| crystal | space group | case | method | γ_surf [J/m²] |
|---|---|---|---|---|
| Na₂ThAs₂ (10-11) | P-3m1, trigonal | 6.9 Å film | HSE06 hybrid DFT | 1.15 |